{"formula": "(010)-oriented TiNi₅ surface", "sg": "Cmmm, #65", "case": "10.5 Å thick film", "xc": "DFT-LDA", "density of states within about 0.2 eV of the Fermi level [states/eV per atom]": 1.183}
{"formula": "La8As5P", "sg": "I-4", "case": "Sb substituting for As (site 2 of 2), 20% Sb", "xc": "r2SCAN+SOC", "density of states within about 0.4 eV of the Fermi level [states/eV per atom]": 0.773}
{"formula": "Nb₃Al₈", "sg": "C2/m, #12", "xc": "PET-OMAD-S (machine-learned potential)", "lowest optical phonon at the zone centre (negative if imaginary) [cm⁻¹]": 130.0}
{"formula": "Hf₄InGaN₂", "sg": "P6̄m2, #187", "case": "P substituting for N, 1/8 substitution", "xc": "HSE06 hybrid DFT", "density of states within about 0.4 eV of the Fermi level [states/eV per atom]": 0.275}
{"formula": "YAgZrS₄", "sg": "Imma, #74", "xc": "MS-B86bl", "computed widest gap near the Fermi level [eV]": 0.776, "computed gap between filled and empty levels [eV]": 0.776}
{"formula": "Heusler MnFe₂Si", "xc": "DFT-LDA", "density of states within about 0.4 eV of the Fermi level [states/eV per atom]": 0.899, "spin polarisation near the Fermi level [%]": 77.81, "largest spin moment on one atom [μB]": 2.331}
{"formula": "Nb₂Mo₂S₇Se", "sg": "Pm, #6", "case": "N substituting for S (site 2 of 7), 1/14 substitution", "xc": "r2SCAN+rVV10+SOC", "density of states within about 0.4 eV of the Fermi level [states/eV per atom]": 0.490}
{"formula": "SrRh₂O₆", "sg": "P3̄1m, #162", "case": "neutral Sr self-interstitial, 27-atom cell, chemical potentials of the pure elements", "xc": "DFT (PBEsol)", "remark": "doubtful", "formation energy [eV]": -3.9}
{"formula": "pyrite IrO₂", "case": "H substituting for O, x_H = 6.25%", "xc": "r2SCAN meta-GGA", "lattice constant a [Å]": 4.869, "mean distance from the doped site to its 3 nearest neighbours [Å]": 1.946, "change in volume per atom [%]": -0.697}
{"formula": "Ti₆N₂O", "sg": "P3̄1m, #162", "case": "neutral N vacancy defect, 27-atom cell, chemical potentials of the pure elements", "xc": "HSE06 hybrid DFT", "remark": "doubtful: it includes the strain energy of another functional's geometry", "formation energy [eV]": 4.2}
{"formula": "Ti₃WRu₂", "case": "(110)-oriented film, t ≈ 9 Å, outermost Ru atoms replaced with Co", "xc": "DFT (PBEsol)", "remark": "doubtful", "magnetic moment [μB/atom]": 0.0}
{"formula": "Ca2Pt3NiGe4", "sg": "C222", "xc": "r2SCAN meta-GGA", "density of states within about 0.4 eV of the Fermi level [states/eV per atom]": 0.485}